Simulation summary

Bi (space group I4/mmm) | HSE06 hybrid DFT | average DOS within approximately ±0.2 eV of the Fermi level: 0.559 states/eV per atom | mean Fermi velocity ⟨v_F⟩: 15.89 10⁵ m/s
CdB₂O₃F₂ (space group P31m, No. 157) | RPA@r2SCAN | E_form: -2.46 eV per atom